Simulation summary

Q: What does Boltzmann equation in the hybrid HSE06, with Cl's mass set to 79.9 give for monoclinic nickel(II) chlorate (P2$_{1}$/c) (temperature: 300, mass of: Cl, mass: 79.9) (remark: without scattering by spins)?
A: The lattice thermal conductivity along the b axis at 300 K from the Boltzmann transport equation in HSE06 with the atomic mass of one element changed is 1.45 W/mK and the κ$_{ph}$ parallel to c at 300 K from the Peierls–Boltzmann equation at the HSE06 level, with one element assigned a different mass is 2.21 W/mK.